Simulation summary

Crystal	Space group	Method	Remark	ΔE relative to the I4̄ ordered structure (100% unlike pairs) [meV per atom]
GaKGeO₄	C2	SCAN	doubtful: it includes the strain energy of another functional's geometry	27.60
GaKSiS₄	C2	optB88-vdW	doubtful: it includes the strain energy of another functional's geometry	35.87